## HfO₂ in the tetragonal P42/nmc phase with 12.5% gadolinium and 12.5% tantalum substitution on the cation sublattice, cell and ions relaxed to zero stress, single Hf₂₄Gd₄Ta₄O₆₄ SQS cell
DFT-PBEsol results
remark: not checked against measurements
smallest pseudocubic lattice constant: 5.094 Å
intermediate pseudocubic lattice parameter: 5.105 Å
maximum pseudocubic lattice parameter: 5.164 Å